Computed values

RbFeO₆I (P312)
functional: GGA-PBEsol
largest spin moment on one atom: 1.728 μB

Cs2PuO2Cl4 (C2/m)
functional: GGA-PBEsol
net moment: 0.2 μB per atom

PbCd₄S₃Te₂ (I4/mmm)
functional: r²SCAN
lattice constant a: 4.147 Å
lattice constant c: 29.04 Å
density: 6.706 g/cm³
mean distance to the nearest neighbour: 2.756 Å

palladium diselenide (P2₁/c), (010) plane strained biaxially by -3%
functional: optPBE-vdW
calculated smallest direct gap: 0.507 eV